When Y3SnSe2 [C2/c, No. 15] (element: Sn) is calculated with r2SCAN, calibrated, the δIS(¹¹⁹Sn) is 1.87 mm/s.
We ran r2SCAN+rVV10 on Ag3NSeO3 [R3c, No. 161] and found that its mass density is 6.64 g/cm3, its E_compound − E_competing phases is 331 meV/atom and its cohesive energy is 3.31 eV atom⁻¹.
When Rb2W2O7 [P21/c, No. 14] is calculated with r²SCAN, the E_f is -2.39 eV atom⁻¹.
We ran Boltzmann equation in PET-MAD, on a structure that the potential relaxed and DFT didn't on MgZnTeSe [R3m, No. 160] (temperature: 300) and found that its off-diagonal share of the lattice thermal conductivity at 300 K in an MLIP-based BTE calculation is 0.89 %, its Γ_4ph/Γ_total of heat-carrying modes (300 K, BTE, ML potential) is 16.2 %, its MFP below which phonons contribute 50% of κ_lat at 300 K (ML potential, BTE) is 65.4 nm, its a-axis lattice thermal conductivity at 300 K (BTE, machine-learned potential) is 7.94 W/(m K), its lattice thermal conductivity along the b axis at 300 K from the Boltzmann transport equation with a machine-learning potential is 7.94 W/(m K) and its lattice thermal conductivity along the c axis at 300 K (BTE, MLIP) is 8.12 W/(m K).